Calculated properties

1. CrSbS3 (Pnma), (001) surface, 6.3 Å film: LDA electron affinity 4.08 eV